DFT results

crystal, symmetry, system, functional, result
Ba3Rh7B2, C2/m, "neutral B-site vacancy, supercell size: 36 atoms", rev-vdW-DF2, density of states within about 0.4 eV of the Fermi level 1.073 states/eV per atom
famatinite-type Cu3AsSe4, -, "Ta-for-Cu substitution (site 2 of 2), 1-in-15 replacement", BEEF-vdW, density of states within about 0.4 eV of the Fermi level 0.388 states/eV per atom
NbWIrO9, P3, "neutral O interstitial, 36-atom cell", r2SCAN, density of states within about 0.4 eV of the Fermi level 0.304 states/eV per atom
Hf6InSb, Pm-3, "Bi-for-Sb substitution, 1-in-4 replacement", r2SCAN, density of states within about 0.4 eV of the Fermi level 1.014 states/eV per atom
AgCuNiSn, Ama2, -, r2SCAN, density of states within about 0.4 eV of the Fermi level 0.411 states/eV per atom
NiCu2Al, I-4m2, "neutral Al-on-Ni antisite defect, supercell size: 32 atoms", HSE12s, density of states within about 0.4 eV of the Fermi level 0.273 states/eV per atom
LaAuAs, P3m1, "neutral La-site vacancy, supercell size: 27 atoms", r2SCAN+SOC, density of states within about 0.4 eV of the Fermi level 0.420 states/eV per atom
BaAgIn6, P4/mmm, -, HSE06, density of states within about 0.4 eV of the Fermi level 0.292 states/eV per atom
BaPd5, P6/mmm, -, v2-sregTM, density of states within about 0.4 eV of the Fermi level 0.867 states/eV per atom
MoZr3O8, C222, -, LDA, density of states within about 0.4 eV of the Fermi level 0.304 states/eV per atom; spin polarisation near the Fermi level 82.14 %; largest spin moment on one atom 1.456 μB
Y2ScTe2, P4/mbm, -, vdW-DF2, density of states within about 0.4 eV of the Fermi level 1.110 states/eV per atom
MgCu2-type lanthanum dialuminide, -, -, LDA, density of states within about 0.4 eV of the Fermi level 0.594 states/eV per atom
Mg3ScZn8, P3m1, -, LDA, density of states within about 0.4 eV of the Fermi level 0.368 states/eV per atom
Ta12Ag2Ir13, C2, far pair, HISS, density of states within about 0.4 eV of the Fermi level 0.339 states/eV per atom
MgYZn4, P6/mmm, -, r2SCAN-L, density of states within about 0.4 eV of the Fermi level 0.470 states/eV per atom
HfNbInC, P-3m1, "neutral Nb interstitial, 32-atom cell", r2SCAN, density of states within about 0.4 eV of the Fermi level 0.397 states/eV per atom